{"formula": "Ca2CoZnO2Se2", "sg": "P3m1", "xc": "HSE06", "remark": "not the ground state", "volume [Å³/atom]": 18.8}
{"formula": "B2 RuAl", "sg": "Pm-3m", "case": "+4.5% shear strain between [001] and [110]", "xc": "PBEsol+DMFT", "largest lasting moment of a d shell in the paramagnet [μB]": 0.135, "largest instantaneous moment of a d shell [μB]": 1.405, "mass enhancement of the quasiparticles": 1.202}